DFT results

When amorphous Si51C21N15H13 at 2.253 g/cm³ is calculated with r2SCAN+rVV10 (remark: a learned potential made the glass; this method failed its lab check; its conductivities tend to be low), the Allen-Feldman thermal conductivity (100 K) is 0.345 W/(m K), the Allen-Feldman thermal conductivity (150 K) is 0.514 W/(m K), the Allen-Feldman thermal conductivity (200 K) is 0.632 W/(m K), the Allen-Feldman thermal conductivity (250 K) is 0.712 W/(m K), the Allen-Feldman thermal conductivity (400 K) is 0.842 W/(m K) and the Allen-Feldman thermal conductivity (500 K) is 0.882 W/(m K).

When Si-Sr-O-N glass (cation ratio Si:Sr = 85:15, N/(N+O) = 0.52) is calculated with r2SCAN+rVV10 (remark: a learned potential made the glass; this method failed its lab check; its conductivities tend to be low), the Allen-Feldman thermal conductivity (600 K) is 1.12 W/(m K).

We ran r2SCAN+rVV10 on SiCaOx glass (Si:Ca = 83:17) (remark: a learned potential made the glass; this method failed its lab check; its conductivities tend to be low) and found that its Allen-Feldman thermal conductivity (600 K) is 1.04 W/(m K).

When LaHfOx glass (La:Hf = 92:8) is calculated with r2SCAN+rVV10 (remark: a learned potential made the glass; this method failed its lab check; its conductivities tend to be low), the Allen-Feldman thermal conductivity (600 K) is 0.803 W/(m K).

We ran r2SCAN+rVV10 on Ge–S glass (22 at.% Ge and 78 at.% S) (remark: a learned potential made the glass; this method failed its lab check; its conductivities tend to be low) and found that its Allen-Feldman thermal conductivity (600 K) is 0.172 W/(m K).

We ran r2SCAN+rVV10 on amorphous Hf91La9 oxide (remark: a learned potential made the glass; this method failed its lab check; its conductivities tend to be low) and found that its Allen-Feldman thermal conductivity (100 K) is 0.415 W/(m K), its Allen-Feldman thermal conductivity (150 K) is 0.570 W/(m K), its Allen-Feldman thermal conductivity (200 K) is 0.688 W/(m K), its Allen-Feldman thermal conductivity (250 K) is 0.774 W/(m K), its Allen-Feldman thermal conductivity (400 K) is 0.912 W/(m K) and its Allen-Feldman thermal conductivity (500 K) is 0.954 W/(m K).

When amorphous Sn65Zn25Ga10 oxide is calculated with r2SCAN+rVV10 (remark: a learned potential made the glass; this method failed its lab check; its conductivities tend to be low), the Allen-Feldman thermal conductivity (600 K) is 0.943 W/(m K).

We ran r2SCAN+rVV10 on SnZnZrWOx glass (Sn:Zn:Zr:W = 54:23:14:9) (remark: a learned potential made the glass; this method failed its lab check; its conductivities tend to be low) and found that its Allen-Feldman thermal conductivity (600 K) is 0.878 W/(m K).

We ran r2SCAN+rVV10 on SiPAlOx glass (Si:P:Al = 68:17:15) (remark: a learned potential made the glass; the cells have voids; this method failed its lab check; its conductivities tend to be low) and found that its Allen-Feldman thermal conductivity (100 K) is 0.441 W/(m K), its Allen-Feldman thermal conductivity (150 K) is 0.610 W/(m K), its Allen-Feldman thermal conductivity (200 K) is 0.726 W/(m K), its Allen-Feldman thermal conductivity (250 K) is 0.811 W/(m K), its Allen-Feldman thermal conductivity (400 K) is 0.964 W/(m K) and its Allen-Feldman thermal conductivity (500 K) is 1.02 W/(m K).

When ZrLaTiSiOx glass (Zr:La:Ti:Si = 53:26:12:9) is calculated with r2SCAN+rVV10 (remark: a learned potential made the glass; this method failed its lab check; its conductivities tend to be low), the Allen-Feldman thermal conductivity (600 K) is 0.998 W/(m K).

We ran r2SCAN+rVV10 on Ge–Sb–Se glass (22 at.% Ge, 39 at.% Sb and 39 at.% Se) (remark: a learned potential made the glass; this method failed its lab check; its conductivities tend to be low) and found that its Allen-Feldman thermal conductivity (600 K) is 0.156 W/(m K).

We ran r2SCAN+rVV10 on TaHfZrOx glass (Ta:Hf:Zr = 54:25:21) (remark: a learned potential made the glass; this method failed its lab check; its conductivities tend to be low) and found that its Allen-Feldman thermal conductivity (600 K) is 0.902 W/(m K).

We ran r2SCAN+rVV10 on HfYLaAlOx glass (Hf:Y:La:Al = 43:37:15:5) (remark: a learned potential made the glass; this method failed its lab check; its conductivities tend to be low) and found that its Allen-Feldman thermal conductivity (100 K) is 0.416 W/(m K), its Allen-Feldman thermal conductivity (150 K) is 0.567 W/(m K), its Allen-Feldman thermal conductivity (200 K) is 0.675 W/(m K), its Allen-Feldman thermal conductivity (250 K) is 0.750 W/(m K), its Allen-Feldman thermal conductivity (400 K) is 0.864 W/(m K) and its Allen-Feldman thermal conductivity (500 K) is 0.898 W/(m K).

When As–Sb–Se glass (24 at.% As, 7 at.% Sb and 69 at.% Se) is calculated with r2SCAN+rVV10 (remark: a learned potential made the glass; this method failed its lab check; its conductivities tend to be low), the Allen-Feldman thermal conductivity (100 K) is 0.129 W/(m K), the Allen-Feldman thermal conductivity (150 K) is 0.136 W/(m K), the Allen-Feldman thermal conductivity (200 K) is 0.139 W/(m K), the Allen-Feldman thermal conductivity (250 K) is 0.140 W/(m K), the Allen-Feldman thermal conductivity (400 K) is 0.142 W/(m K) and the Allen-Feldman thermal conductivity (500 K) is 0.143 W/(m K).

We ran r2SCAN+rVV10 on indium tin gallium oxide glass (In0.53Sn0.34Ga0.13O1.67) (remark: a learned potential made the glass; this method failed its lab check; its conductivities tend to be low) and found that its Allen-Feldman thermal conductivity (600 K) is 0.891 W/(m K).

We ran r2SCAN+rVV10 on amorphous Ge2Sb2Te5 (remark: a learned potential made the glass; this method failed its lab check; its conductivities tend to be low) and found that its Allen-Feldman thermal conductivity (600 K) is 0.161 W/(m K).

We ran r2SCAN+rVV10 on amorphous Si44Ge19Te37 (remark: a learned potential made the glass; this method failed its lab check; its conductivities tend to be low) and found that its Allen-Feldman thermal conductivity (600 K) is 0.172 W/(m K).

We ran r2SCAN+rVV10 on TiAlOx glass (Ti:Al = 73:27) (remark: a learned potential made the glass; this method failed its lab check; its conductivities tend to be low) and found that its Allen-Feldman thermal conductivity (100 K) is 0.544 W/(m K), its Allen-Feldman thermal conductivity (150 K) is 0.826 W/(m K), its Allen-Feldman thermal conductivity (200 K) is 1.04 W/(m K), its Allen-Feldman thermal conductivity (250 K) is 1.19 W/(m K), its Allen-Feldman thermal conductivity (400 K) is 1.43 W/(m K) and its Allen-Feldman thermal conductivity (500 K) is 1.51 W/(m K).

When amorphous Si67P20Zr13 oxide is calculated with r2SCAN+rVV10 (remark: a learned potential made the glass; this method failed its lab check; its conductivities tend to be low), the Allen-Feldman thermal conductivity (600 K) is 0.936 W/(m K).

When ZnGaWOx glass (Zn:Ga:W = 58:22:20) is calculated with r2SCAN+rVV10 (remark: a learned potential made the glass; this method failed its lab check; its conductivities tend to be low), the Allen-Feldman thermal conductivity (100 K) is 0.372 W/(m K), the Allen-Feldman thermal conductivity (150 K) is 0.470 W/(m K), the Allen-Feldman thermal conductivity (200 K) is 0.534 W/(m K), the Allen-Feldman thermal conductivity (250 K) is 0.577 W/(m K), the Allen-Feldman thermal conductivity (400 K) is 0.646 W/(m K) and the Allen-Feldman thermal conductivity (500 K) is 0.667 W/(m K).

When Si–As–Sb–Se glass (18 at.% Si, 19 at.% As, 5 at.% Sb and 58 at.% Se) is calculated with r2SCAN+rVV10 (remark: a learned potential made the glass; this method failed its lab check; its conductivities tend to be low), the Allen-Feldman thermal conductivity (600 K) is 0.140 W/(m K).

We ran r2SCAN+rVV10 on As–Te–Se glass (5 at.% As, 28 at.% Te and 67 at.% Se) (remark: a learned potential made the glass; this method failed its lab check; its conductivities tend to be low) and found that its Allen-Feldman thermal conductivity (600 K) is 0.136 W/(m K).

When amorphous Hf67Al18La15 oxide is calculated with r2SCAN+rVV10 (remark: a learned potential made the glass; this method failed its lab check; its conductivities tend to be low), the Allen-Feldman thermal conductivity (600 K) is 0.952 W/(m K).

When Si-Zr-O-N glass (cation ratio Si:Zr = 93:7, N/(N+O) = 0.87) is calculated with r2SCAN+rVV10 (remark: a learned potential made the glass; this method failed its lab check; its conductivities tend to be low), the Allen-Feldman thermal conductivity (100 K) is 0.451 W/(m K), the Allen-Feldman thermal conductivity (150 K) is 0.738 W/(m K), the Allen-Feldman thermal conductivity (200 K) is 0.963 W/(m K), the Allen-Feldman thermal conductivity (250 K) is 1.13 W/(m K), the Allen-Feldman thermal conductivity (400 K) is 1.44 W/(m K) and the Allen-Feldman thermal conductivity (500 K) is 1.55 W/(m K).